DFT results

2H-WS2 (space group P63/mmc), S monovacancy paired with a N dopant on a S site, 2H polytype, at the measured lattice, charge +1, C3v symmetry; PBEsol; interatomic distance d_N–W from the defect N, averaged over 3 adjacent W atoms: 1.943 Å